DFT results

Al<sub>5</sub>P<sub>3</sub>As<sub>2</sub> (space group R3m), +4.5% biaxial strain in the (0001) plane by PET-MAD-S 1.6 (machine-learned potential) -> atomic volume 23.0 Å³/atom